First-principles data

[PBEsol on r2SCAN geometries] ScAl (Pm-3m), Si migration by the vacancy mechanism, starting from Si on Sc's site and a vacancy of Sc, whose lowest pair has Si moved to Al's site (remark: the same calculation in r2SCAN missed its lab check; the whole cell distorts, so it may depend on the cell's size; may not be converged with the cell's size): Q at fixed vacancy concentration = 0.80 eV
[r2SCAN+rVV10] 2×1-reconstructed clean Ge(001), reaction Al(CH3)3(g) → Al(CH3)2* + CH3* (dissociative adsorption; the two halves go to the two atoms of one dimer) at whichever two nearby dimer atoms give the lowest path (bare Ge and bare Ge), 2.56 nm² surface cell (remark: not checked against measurements): reaction energy ΔE, separated reactants → product = -1.94 eV
[r2SCAN+rVV10] N2O adsorbed on bare GaN(10-10), coverage 1.01 per nm², intact: total Bader charge summed over the adsorbate atoms, net of nuclear charge = -0.73 e, vacuum level shift ΔE_vac due to adsorption = 0.87 eV
[r2SCAN+rVV10] hydroxylated (101) face of α-cristobalite SiO2 with 4.9 OH nm⁻² present as single silanols, band of the symmetric Si-Cl stretch of Cl bonded to Si (one mode per cell) at the reacting site after the step O-H* + Si(nPr)Cl3 → O-SiCl3* + C3H8, cell area 1.6 nm² (remark: such values missed their lab check in r2SCAN+rVV10; the product may have lower forms; less sure, as it couples to atoms that were held): harmonic frequency = 456 cm^-1, harmonic frequency of the deuterated isotopologue (D replacing H) = 456 cm^-1